First-principles data

Crystal & Symmetry & System & Method & Computed energy band gap [eV] & measured \\
\hline
orthorhombic CoPd$_{5}$GeSi$_{2}$ & Amm2 & - & SOGGA11 & 0.00 & - \\
orthorhombic MgScPt & Cmcm & biaxially strained by -1.5% in the (001) plane & rev-vdW-DF2 & 0.00 & - \\
Cs4RbCuO2S & P4/mmm & - & HSE06 hybrid DFT & 2.14 & - \\
rhombohedral Na$_{2}$MgC$_{2}$O$_{6}$ & R-3 & - & TPSS & 4.72 & - \\
hexagonal WC & - & +0.8% strain applied along the [0001] axis & r2SCAN meta-GGA & 0.00 & unstrained WC (P-6m2): band gap = 0 eV (a metal, no gap) \\
monoclinic ordered In$_{0.75}$Ga$_{0.25}$P$_{0.75}$As$_{0.25}$ & Cm & biaxially strained by -1.2% in the (001) plane & DFT-LDA & 0.17 & - \\
rhombohedral Cu$_{2}$Zn$_{3}$ & R-3m & lattice parameters set to Pd$_{2}$Zn$_{3}$ values & HSE06 hybrid DFT & 0.00 & - \\
rhombohedral NaBiTe$_{2}$ & R-3m & - & DD-r2SCANH+SOC & 0.90 & - \\
Mg2ZnSSe2 & Imm2 & - & evGW0@PBEsol & 3.73 & - \\
rhombohedral Bi & - & - & HSE12 & 0.00 & smallest direct gap = 0.01 eV (0 K, L-point gap of a semimetal, indirect band overlap) \\
rhombohedral ordered In$_{0.75}$Al$_{0.25}$Sb$_{0.25}$As$_{0.75}$ & R3m & - & LC-ωPBE+SOC & 4.94 & - \\
YSeO3F & P21/m & - & HSE06 hybrid DFT & 5.50 & - \\
Mn3Si & Pm-3m & - & HISS & 0.00 & Mn3Si (Fm-3m): band gap = 0 eV (metallic, no gap) \\
orthorhombic CrNi$_{2}$ & Immm & lattice parameters set to MoNi$_{2}$ values & r2SCAN meta-GGA & 0.00 & - \\
rhombohedral ZnO & R3m & - & PBE0 & 3.17 & ZnO (P63mc): band gap = 3.2 eV (bulk) \\
Ti3VC2Sb2 & P3m1 & - & HSE12 & 0.00 & - \\